HSE06 gives Co3RuPd4Si4 [I-42m] (remark: doubtful: the cell and its end members may not have kept one structure) a mixing energy relative to CoPdSi and RuPdSi in the P4/nmm structure of -118.5 meV/atom.

HSE12s gives CoRu3Pd4Si4 [I-42m] (remark: doubtful: the cell and its end members may not have kept one structure) a mixing energy relative to CoPdSi and RuPdSi in the P4/nmm structure of -150.4 meV/atom.